Q: What does MS2 give for AuAlGeSe4 (I-4)?
A: The electron band mass is 0.15 m₀.

Q: What does DFT-r2SCAN give for Zn₄Be₃S₆Se (#160)?
A: The electron band mass is 0.41 m₀.

Task: estimate the DFT-r2SCAN result for Rh₄Sb₄SeS₃ (#146) (+3% biaxial strain in the (0001) plane, other dimensions held) (remark: doubtful).
Answer: electron band mass 2.41 m₀

Task: estimate the DFT-HSE06 result for lead hafnium oxide (#46) (+1.5% shear strain between [001] and [010]).
Answer: electron band mass 0.41 m₀